Relaxed structures from a DFT study of randomly placed Co atoms on Al sites in Al (Fm-3m); 12.0 per 100 lattice sites, begun with parallel moments

They can include metastable forms, forms that only their symmetry keeps from distorting, and reference structures, such as a clean host or a free molecule. Many lattices were held, and may come from another functional. Learned potentials proposed many of the starting structures, and made any amorphous part.

A periodic cell (183 Al and 25 Co atoms), relaxed in PBEsol with the lattice free:
208
Lattice="3.8887 -9.853 9.8067 3.8781 -7.8277 -11.7089 13.5903 5.8944 -0.0099" pbc="T T T"
Al 17.395 -1.95 -11.677
Al 11.718 -6.025 -9.905
Al 15.433 -2.102 -9.893
Al 5.861 -7.912 -9.803
Al 17.462 -3.899 -9.763
Al 10.235 -3.823 -9.758
Co 7.808 -6.105 -9.735
Al 13.126 -3.804 -9.75
Al 7.754 -4.017 -8.178
Al 5.869 -5.794 -8.062
Co 5.813 -9.79 -8.008
Al 9.708 -5.86 -7.975
Al 11.639 -7.899 -7.802
Al 7.59 -7.838 -7.803
Al 13.482 -5.729 -7.84
Al 15.555 -3.847 -7.782
Al 13.367 -2 -7.847
Al 9.623 -9.815 -7.738
Al 4.096 -7.866 -7.734
Al 17.686 -5.79 -7.73
Al 15.565 -0.003 -7.69
Co 11.587 -3.929 -7.647
Al 7.316 -9.768 -5.957
Al 9.601 -3.985 -5.954
Co 5.861 -7.754 -5.923
Al 9.591 -7.82 -5.855
Al 11.569 -5.805 -5.876
Al 15.565 -5.784 -5.902
Al 13.485 -3.859 -5.865
Al 17.928 -3.905 -5.912
Al 7.871 -1.897 -5.873
Al 13.599 -0.036 -5.86
Al 9.641 -11.758 -5.789
Al 11.626 -9.824 -5.753
Al 13.591 -7.758 -5.805
Al 17.608 -7.745 -5.777
Al 4.174 -5.854 -5.833
Al 7.568 -5.91 -5.802
Al 5.988 -3.854 -5.795
Al 11.449 -1.955 -5.796
Al 15.61 -1.998 -5.839
Co 5.843 -11.829 -5.654
Al 4.189 -7.778 -4.037
Al 15.642 0.08 -4.036
Al 13.597 1.897 -3.971
Al 9.475 -9.812 -3.868
Al 7.528 -7.8 -3.948
Co 5.887 -5.874 -3.863
Al 15.631 -3.921 -3.889
Al 13.535 -1.923 -3.851
Al 11.453 -0.036 -3.887
Al 9.675 -13.837 -3.819
Al 7.701 -11.794 -3.838
Al 13.656 -9.863 -3.828
Al 17.55 -9.917 -3.783
Al 19.41 -7.905 -3.796
Al 11.616 -7.828 -3.844
Al 15.593 -7.738 -3.847
Al 17.545 -5.855 -3.838
Al 9.601 -5.812 -3.847
Al 13.617 -5.806 -3.833
Al 4.104 -4.006 -3.849
Al 11.538 -3.854 -3.771
Al 7.897 0.004 -3.809
Al 11.677 -11.907 -3.75
Al 5.898 -9.902 -3.714
Al 5.918 -1.961 -3.749
Al 9.538 -2.007 -3.722
Al 7.638 -3.879 -3.578
Co 15.514 -13.822 -2.074
Co 9.739 -4.036 -2.053
Co 7.677 -1.794 -2.107
Co 9.791 0.269 -2.053
Al 9.545 -7.92 -2.003
Al 4.119 -5.852 -2.002
Al 7.568 -5.833 -1.973
Co 15.485 -5.78 -1.956
Al 1.926 -3.951 -1.959
Al 3.896 -1.993 -2.024
Al 15.704 -1.862 -1.989
Al 5.922 0.118 -1.989
Al 11.583 2.06 -1.975
Al 13.534 4.01 -1.995
Al 13.793 -11.97 -1.891
Al 17.323 -11.979 -1.878
Al 9.642 -11.836 -1.868
Al 11.659 -9.861 -1.928
Al 15.563 -9.893 -1.896
Co 19.454 -9.854 -1.921
Co 7.746 -9.839 -1.918
Al 5.818 -7.906 -1.862
Al 17.479 -7.881 -1.917
Al 13.674 -7.794 -1.941
Al 11.546 -5.822 -1.939
Al 13.666 -3.904 -1.933
Al 17.451 -3.913 -1.907
Al 13.565 0.021 -1.935
Al 7.747 -13.884 -1.84
Al 5.908 -11.759 -1.813
Co 5.749 -3.909 -1.821
Al 11.23 -1.899 -1.801
Al 9.791 -15.686 -1.679
Al 11.66 -13.88 -1.526
Al 7.968 -3.598 -0.449
Al 8.125 -0.196 -0.315
Al 5.915 -1.969 -0.217
Co 11.638 3.945 -0.153
Co 3.982 -7.8 -0.099
Al 9.605 -5.842 -0.119
Al 13.642 -5.838 -0.052
Al 3.951 -3.872 -0.071
Al 11.473 -3.862 -0.097
Al 15.601 -3.885 -0.052
Al 1.982 -1.942 -0.098
Al 13.559 -1.94 -0.08
Al 11.408 0.025 -0.082
Al 9.669 2.222 -0.134
Al 7.637 -15.78 0.043
Co 9.611 -13.663 0.036
Al 11.621 -11.744 0.03
Al 13.661 -9.876 -0.022
Al 17.507 -9.923 -0.021
Al 5.85 -9.813 -0.008
Al 9.6 -9.817 -0.037
Al 19.358 -7.953 -0.027
Al 7.77 -7.877 -0.034
Al 11.615 -7.843 -0.036
Al 15.529 -7.808 0
Al 17.42 -5.932 -0.035
Al 5.837 -5.817 0.024
Al 3.944 0.041 -0.016
Al 15.678 -0.038 -0.045
Al 13.472 2.081 -0.04
Al 7.788 -11.875 0.053
Co 15.554 -11.581 0.056
Al 5.907 2.038 0.051
Co 9.798 -1.975 0.276
Al 11.502 2.18 1.836
Al 13.712 -11.865 1.922
Al 5.745 -7.873 1.91
Al 3.898 -5.905 1.946
Al 1.923 -3.895 1.905
Al 9.687 -3.9 1.942
Al 13.582 -3.921 1.924
Al 17.493 -3.936 1.878
Al 7.809 -1.98 1.859
Al 11.645 -1.976 1.938
Al 15.611 -1.985 1.886
Al 5.791 -0.045 1.911
Al 13.564 0.05 1.886
Al 7.775 -13.824 2.031
Al 9.724 -11.867 1.965
Al 11.73 -9.844 2.033
Al 15.462 -9.825 2.021
Al 9.751 -7.893 1.993
Al 7.801 -5.911 1.977
Al 11.61 -5.873 1.979
Al 5.857 -3.896 1.969
Al 3.847 -2.032 1.987
Al 9.728 -0.061 1.956
Al 5.841 -11.882 2.073
Al 7.762 -9.854 2.075
Al 13.552 -7.865 2.065
Al 17.513 -7.915 2.056
Al 15.525 -5.92 2.063
Co 13.537 -9.888 3.857
Al 15.517 -0.094 3.944
Al 11.697 0.056 3.91
Co 5.831 -13.758 3.954
Al 7.767 -11.908 4.031
Al 5.773 -9.838 4.031
Al 3.832 -7.969 4.024
Al 7.8 -7.883 4.036
Al 15.415 -7.921 3.998
Al 5.768 -5.919 3.972
Al 17.512 -5.947 3.999
Al 7.807 -3.98 3.955
Al 15.545 -3.981 3.981
Al 3.637 -3.894 4.027
Al 13.63 -2.051 4.004
Al 9.775 -2.002 4.029
Al 9.758 -9.808 4.081
Al 11.673 -7.904 4.144
Al 11.703 -3.987 4.148
Al 9.833 -6.028 4.179
Al 13.525 -5.806 4.157
Al 5.803 -11.874 5.875
Al 7.848 -9.81 5.941
Al 5.702 -7.957 5.932
Co 9.704 -7.947 5.901
Al 13.591 -7.875 5.917
Al 7.766 -5.977 5.929
Al 3.754 -5.875 5.922
Co 11.698 -5.929 5.886
Al 15.574 -5.794 5.873
Al 9.728 -3.984 5.934
Co 17.474 -4.039 5.902
Al 15.524 -2.216 5.934
Al 11.789 -1.955 5.948
Co 13.613 -3.861 5.963
Al 11.697 -7.778 7.73
Al 9.849 -6.008 7.723
Al 13.568 -5.795 7.682
Al 11.726 -4.056 7.692
Al 5.769 -9.831 7.811
Al 7.843 -7.848 7.841
Al 3.786 -7.982 7.898
Al 15.497 -3.997 7.961

A periodic cell (183 Al and 25 Co atoms), relaxed in PBEsol with the lattice free:
208
Lattice="3.8951 -7.8296 -11.7407 -11.6954 3.9004 -7.8208 7.813 11.7505 -3.91" pbc="T T T"
Al -0.096 6.139 -21.571
Al -1.898 3.924 -21.484
Al -5.884 -2.147 -19.552
Al -3.929 0.01 -19.581
Al -3.914 3.888 -19.569
Al -1.921 5.903 -19.552
Al -1.906 1.943 -19.526
Al 0.059 3.891 -19.541
Al 5.865 5.868 -19.51
Al -0.019 7.832 -19.493
Al 1.999 5.846 -19.438
Co -0.154 1.955 -17.803
Al -5.777 -3.969 -17.66
Al -7.862 -2.217 -17.666
Al -3.858 -2.062 -17.672
Al -5.908 -0.054 -17.667
Al -1.872 0.031 -17.599
Al -3.951 1.948 -17.605
Al 5.845 3.899 -17.61
Al -3.916 5.838 -17.593
Al 2.064 7.794 -17.57
Al 3.754 1.794 -17.526
Al -1.767 3.865 -17.534
Al 0.02 5.869 -17.495
Co 3.881 5.868 -17.512
Al -1.986 7.848 -17.519
Al 0.023 9.813 -17.546
Al 1.668 3.639 -17.313
Al 0.407 0.248 -16.043
Al -5.791 -2.034 -15.677
Al -7.778 -0.103 -15.695
Al -3.804 -0.004 -15.668
Al 3.692 -0.025 -15.665
Al 5.883 1.934 -15.659
Al -5.949 2.005 -15.67
Al -1.695 2.022 -15.735
Al -3.88 3.872 -15.68
Al 3.875 3.916 -15.745
Al 2.005 5.881 -15.68
Al 5.769 5.873 -15.67
Al -1.995 9.86 -15.659
Al 0.015 -3.953 -15.642
Al 1.917 -1.998 -15.641
Al -1.709 -1.895 -15.631
Co 2.167 1.959 -15.557
Al 7.775 3.93 -15.557
Al -1.848 5.819 -15.589
Al -3.969 7.831 -15.644
Al 3.934 7.775 -15.592
Al 0.111 7.868 -15.566
Al 2.065 9.744 -15.55
Al -3.82 -3.99 -15.543
Co -0.011 4.096 -15.546
Al 0.25 2.005 -13.932
Al 1.945 3.875 -13.859
Co 0.052 -1.963 -13.809
Al -1.632 0.039 -13.755
Al -7.88 1.967 -13.762
Al -3.947 9.964 -13.778
Al -1.893 -3.926 -13.683
Al 1.93 -3.848 -13.701
Al -3.804 -1.906 -13.661
Co 3.855 -1.902 -13.721
Al 1.874 -0.068 -13.739
Al -5.806 0.041 -13.684
Al 5.707 -0.004 -13.725
Al -3.801 1.997 -13.715
Al 3.76 1.978 -13.685
Al 7.871 2.028 -13.702
Al -5.946 3.889 -13.723
Al -1.75 3.882 -13.678
Al -3.873 5.758 -13.68
Al 0.184 5.904 -13.68
Al -5.924 7.765 -13.73
Al -1.935 7.813 -13.69
Al -1.962 11.782 -13.698
Al 0.055 -5.969 -13.642
Al 5.68 4.024 -13.581
Co 9.629 3.977 -13.557
Co 1.925 7.84 -13.632
Al 3.902 9.639 -13.635
Al 0.12 9.729 -13.642
Al 3.711 5.94 -13.531
Al 7.768 5.87 -13.545
Al 5.903 7.666 -13.45
Al -0.006 -3.945 -11.785
Al 3.826 -3.862 -11.812
Al 1.824 -1.954 -11.833
Al -1.772 -1.905 -11.8
Al 5.687 -1.935 -11.826
Al 3.731 -0.006 -11.825
Al -9.815 1.832 -11.762
Co 2.053 1.905 -11.802
Al 5.805 1.932 -11.775
Al 0.205 3.614 -11.769
Al 7.768 3.904 -11.779
Al 9.73 5.864 -11.792
Al -3.898 7.781 -11.793
Co 7.897 7.823 -11.804
Al -5.849 9.794 -11.842
Al -1.932 9.785 -11.769
Al -4.035 11.809 -11.813
Al -2.137 13.821 -11.803
Al -3.811 0.054 -11.677
Al 0.127 0.271 -11.716
Al -5.771 2.019 -11.66
Al -7.932 3.938 -11.729
Al 3.657 3.932 -11.664
Al -5.862 5.78 -11.715
Co 5.716 5.802 -11.71
Al 3.779 7.775 -11.663
Al 2.002 9.748 -11.672
Al 0.083 11.745 -11.733
Al 1.973 -6.062 -11.647
Al -7.7 0.031 -11.645
Al -1.925 1.993 -11.572
Al -1.704 5.774 -11.646
Al 0.153 7.832 -11.574
Al -3.777 3.89 -11.514
Al 1.803 5.913 -11.403
Al 7.712 5.948 -9.997
Al 5.794 3.98 -9.889
Al 5.97 7.815 -9.929
Al 9.638 7.815 -9.862
Al 0.009 13.789 -9.89
Al 1.897 -3.922 -9.769
Al 5.683 0.002 -9.79
Al -1.922 0.051 -9.779
Al 1.87 0.099 -9.781
Al 3.763 1.949 -9.82
Co -3.915 1.95 -9.77
Al -9.955 3.846 -9.825
Co -0.059 5.963 -9.758
Al 3.955 5.984 -9.763
Al -5.867 7.788 -9.789
Al -1.895 7.799 -9.808
Al 3.936 9.735 -9.78
Al -3.871 9.787 -9.818
Al -1.957 11.822 -9.787
Al -0.033 -2.056 -9.725
Al 3.762 -1.865 -9.686
Al -5.719 0.122 -9.729
Co -0.019 1.828 -9.739
Al -5.823 3.886 -9.689
Al -1.457 3.898 -9.673
Al -7.89 5.721 -9.707
Al -3.847 5.905 -9.714
Co 2.086 7.908 -9.702
Al 0.073 9.822 -9.723
Al 2.034 11.89 -9.741
Al -7.871 2.108 -9.635
Al 1.572 3.797 -9.636
Co 5.749 9.966 -8.053
Al 1.794 5.915 -8.035
Co 7.928 7.69 -8.04
Al -1.928 -1.977 -7.852
Al -1.778 2.01 -7.908
Al -3.75 3.773 -7.902
Al 3.843 3.976 -7.915
Al -1.761 5.802 -7.887
Al 0.02 7.807 -7.928
Al 4.048 7.926 -7.863
Al 3.958 11.747 -7.888
Al 1.82 -1.974 -7.809
Al -0.052 0.033 -7.849
Co 3.802 0.001 -7.754
Al -3.849 0.179 -7.802
Al 5.702 1.875 -7.844
Al -5.774 2.03 -7.801
Al 1.816 1.963 -7.847
Al -5.816 5.819 -7.804
Al 5.938 6.075 -7.808
Al 1.967 9.739 -7.822
Co -7.54 3.954 -7.749
Al -3.774 7.867 -7.696
Al -1.974 9.703 -7.674
Co 0.007 3.869 -7.597
Al -0.079 11.76 -7.62
Al 7.416 9.412 -6.317
Co -1.823 7.618 -6.053
Al -3.729 5.849 -5.976
Al 4.182 9.717 -5.964
Al 5.97 11.715 -5.953
Al 1.902 0.001 -5.913
Al -1.991 0.089 -5.888
Al 3.747 1.919 -5.898
Al -5.737 3.844 -5.881
Al -1.911 3.803 -5.902
Al 1.881 3.94 -5.897
Al -0.04 5.85 -5.917
Al 3.882 5.919 -5.938
Al 1.925 7.819 -5.863
Al -0.104 -2.051 -5.779
Co -3.851 2.008 -5.832
Al 0.1 2 -5.764
Co 5.743 7.66 -5.821
Al -0.039 0 -3.995
Al 4.016 7.891 -3.982
Al -1.998 2.001 -3.934
Al 3.778 3.824 -3.918
Al 1.83 5.937 -3.88
Al 5.954 10.039 -3.893
Co 1.963 1.989 -3.817
Al 0.017 3.924 -3.807
Al 1.896 3.858 -1.957
Al 3.89 5.884 -2.032
Al 0.003 1.898 -1.95
Co 0.016 0.065 -0.054

A periodic cell (183 Al and 25 Co atoms), relaxed in PBEsol with the lattice free:
208
Lattice="-0.0124 7.7724 11.7086 -0.0039 -11.7507 7.8671 15.5652 -0.0038 -0.0139" pbc="T T T"
Al 7.794 -0.096 0.08
Al 11.664 -0.136 0.128
Al 0.053 -2.032 1.947
Al 3.778 -1.984 1.994
Co 11.906 -1.996 1.957
Co 7.71 -1.947 1.955
Al 5.859 -0.111 1.975
Al 13.673 -0.074 1.955
Al 1.877 -0.023 2.009
Al 9.709 0.044 1.97
Al 9.781 -2.107 3.472
Co 0.073 -3.895 3.74
Al 7.867 -3.855 3.701
Al 11.702 -3.881 3.731
Al 11.719 -0.197 3.809
Al 3.847 -3.95 3.946
Al 5.9 -2.026 3.907
Al 7.799 -0.121 3.864
Al 3.869 -0.008 3.937
Al 1.956 1.968 3.891
Al 9.738 1.968 3.855
Al 13.668 1.983 3.866
Al 5.743 2.088 3.868
Al 1.735 -2.044 4.034
Al 13.798 -2.031 3.978
Al 0.005 0.007 3.99
Al 14.024 -4.145 5.56
Al 11.804 -5.784 5.702
Al 1.614 -3.989 5.775
Al 9.797 -0.145 5.834
Al 11.692 1.82 5.846
Al 7.766 1.966 5.792
Al 5.768 -7.781 5.875
Al 1.745 -7.743 5.903
Al 9.734 -7.725 5.94
Al 13.78 -7.678 5.888
Co 0.085 -5.928 5.87
Al 3.826 -5.923 5.897
Al 7.725 -5.817 5.941
Al 9.717 -3.971 5.894
Al 7.816 -2.099 5.929
Al 11.704 -2.091 5.889
Al 3.855 -2.048 5.886
Co 15.553 -1.874 5.922
Al 13.624 -0.097 5.907
Al 5.806 -0.035 5.891
Al 0.058 1.963 5.9
Al 5.846 -3.979 5.988
Al 1.9 -0.054 5.95
Al 3.807 1.967 6.081
Al 2.012 3.794 6.206
Al 13.676 -2.014 7.725
Al 3.759 -11.694 7.848
Al 13.661 -9.723 7.833
Co 15.446 -7.966 7.822
Al 1.719 -6.06 7.803
Al 13.914 -5.944 7.812
Al 0.001 -3.926 7.838
Co 7.76 -3.862 7.802
Al 9.793 -2.054 7.792
Al 1.858 -2.033 7.83
Al 0.025 0.039 7.84
Al 7.777 -0.029 7.821
Co 1.927 1.761 7.759
Al 9.799 1.81 7.775
Al 5.845 1.987 7.806
Al 11.684 3.847 7.779
Al 7.828 3.915 7.785
Al 5.775 -9.757 7.918
Al 9.718 -9.739 7.901
Al 1.87 -9.569 7.909
Al 11.68 -7.569 7.854
Al 11.78 -4.152 7.872
Al 3.799 -3.989 7.929
Al 5.823 -2.053 7.883
Al 3.792 -0.165 7.887
Co 11.689 -0.109 7.884
Al 13.551 1.787 7.855
Al 15.528 3.649 7.93
Co 3.94 3.985 7.903
Al 3.885 -7.786 7.973
Al 9.526 -5.774 7.961
Al 7.683 -7.769 8.095
Al 5.922 -5.897 8.133
Al 3.849 1.965 9.53
Al 1.907 3.6 9.583
Al 13.648 -7.738 9.743
Al 5.953 -3.885 9.745
Al 7.887 -2.026 9.737
Al 11.728 -1.988 9.713
Al 5.799 -0.073 9.717
Al 1.808 0.118 9.682
Al 13.572 3.805 9.745
Al 5.786 3.883 9.745
Al 0.036 5.874 9.713
Al 11.668 5.885 9.71
Al 7.667 -9.785 9.844
Al 11.731 -9.762 9.784
Al 3.834 -9.693 9.826
Al 0.071 -9.566 9.778
Co 5.768 -7.966 9.788
Al 9.789 -7.7 9.778
Al 3.604 -5.987 9.84
Co 11.728 -5.855 9.796
Al 13.645 -4.004 9.803
Al 1.913 -3.873 9.839
Al 9.709 -3.94 9.763
Co 3.896 -2.051 9.755
Al 9.79 -0.156 9.75
Al 13.595 -0.08 9.752
Al 11.614 1.801 9.752
Co 15.394 1.857 9.835
Al 7.819 1.952 9.798
Al 9.766 3.936 9.785
Al 3.83 5.808 9.76
Al 7.803 5.821 9.77
Co 1.993 -7.931 9.854
Al 0.263 -6.078 9.91
Co 7.869 -5.818 9.877
Al 15.467 -1.973 9.892
Al 5.828 -5.984 11.438
Al 7.739 -7.726 11.543
Al 3.831 -0.004 11.527
Al 9.771 -5.855 11.628
Al 3.876 -3.937 11.602
Al 11.688 -3.873 11.606
Al 5.71 -1.974 11.631
Al 0.016 3.769 11.585
Al 1.916 5.776 11.628
Al 11.691 -7.759 11.68
Al 3.649 -7.745 11.729
Al 13.604 -5.916 11.691
Al 0.026 -3.942 11.748
Al 7.804 -3.949 11.677
Co 9.749 -2.062 11.721
Co 13.6 -1.967 11.738
Al 1.984 -1.826 11.67
Al 7.856 -0.155 11.69
Al 11.679 -0.214 11.729
Al 15.485 -0.009 11.728
Al 5.793 1.91 11.723
Al 13.613 1.92 11.674
Al 3.791 3.779 11.739
Al 13.625 5.749 11.74
Co 1.995 -5.703 11.762
Al 1.836 1.826 11.767
Al 9.743 1.943 11.762
Al 5.821 5.786 11.759
Al 0.307 -7.737 11.857
Al 7.846 3.934 11.935
Al 11.665 3.908 11.945
Al 9.765 5.689 12.176
Al 2.013 -3.887 13.556
Al 9.78 -3.899 13.6
Al 13.63 -3.917 13.609
Al 7.798 -2.056 13.625
Al 0.005 -1.927 13.624
Al 9.782 -0.223 13.646
Al 13.564 -0.086 13.65
Co 1.717 0.055 13.643
Al 7.811 1.828 13.645
Al 9.743 -7.807 13.658
Al 13.689 -7.829 13.739
Al 0.171 -5.873 13.731
Al 3.75 -5.912 13.694
Al 7.716 -5.878 13.677
Al 11.704 -5.795 13.745
Al 5.704 -3.923 13.655
Al 11.737 -2.095 13.658
Al 3.704 -1.662 13.74
Al 5.825 -0.088 13.679
Al 11.679 1.864 13.702
Co 9.749 3.623 13.662
Al 1.872 3.785 13.749
Al 5.774 3.858 13.687
Al 5.685 -7.799 13.758
Al 3.713 1.623 13.8
Al 15.482 1.912 13.783
Al 13.722 3.821 13.789
Co 11.742 -3.927 15.532
Co 13.484 1.856 15.482
Al 9.796 -5.758 15.639
Al 1.911 -1.639 15.583
Al 7.826 -0.106 15.625
Al 11.745 -0.019 15.644
Al 15.406 0.081 15.608
Al 5.797 1.86 15.617
Al 9.693 1.943 15.569
Al 5.716 -5.91 15.675
Al 13.63 -5.815 15.651
Al 0.249 -3.886 15.693
Al 7.716 -3.918 15.66
Al 3.648 -3.844 15.74
Al 9.836 -2.129 15.691
Al 13.643 -2.106 15.674
Al 5.633 -1.928 15.658
Co 3.877 0.027 15.743
Al 1.836 1.813 15.663
Al 1.986 -5.944 15.799
Al 13.548 -3.958 17.607
Al 5.771 -3.936 17.63
Al 0.067 -2.035 17.631
Al 11.699 -1.982 17.617
Al 3.695 -1.891 17.623
Co 1.965 -4.067 17.717
Al 9.764 -3.975 17.692
Al 7.742 -1.971 17.663
Al 0.086 -3.968 19.532
